Computed values

compound  space group  case  theory  remark  Se-Ge bond length (3 nearest Ge atoms) [Å]  separation between selenium and its 4th closest neighboring germanium atom [Å]
diamond-cubic Ge  Fd-3m  Se on Ge's site, charge +1, 1 unpaired electron  PBEsol  from a small supercell, whose images affect the defect strongly  2.60  2.62